Computed values

At the r2SCAN meta-GGA level, Cs4KTiWO3F9 in Pm shows a volume of 20 Å³/atom.
At the r2SCAN meta-GGA level, VRh2Al4 in I4/mmm shows a volume of 14 Å³/atom.